Computed values

Q: What does transition-state theory on r²SCAN+rVV10 give for the reaction O-H* + SiH2(NEt2)2 → O-SiH2(NEt2)* + HNEt2 (SiH2(NEt2)2 = bis(diethylamino)silane) on methyl-functionalized amorphous SiO2 (model of SiOCH) with 2.8 Si-CH3/nm² and 1.4 OH/nm² (in-plane cell area 1.45 nm², pressure of the gas 10 Pa) (remark: this method missed its lab check on sticking probabilities; a higher saddle may lie on the way; one patch of a glass that a learned potential made; the slab may have a lower form)?
A: The Arrhenius activation energy of the reaction from the adsorbed state at 250 °C is 0.48 eV, the log10(ν / s⁻¹) of the reaction out of the adsorbed state at 250 °C is 12.0, the log10(k/s⁻¹) from the adsorbed state at 250 °C is 7.4, the log10 k_r (reverse reaction, k_r in s⁻¹) at 250 °C is 6.9 and the log10 of the reaction probability at 250 °C is -3.2.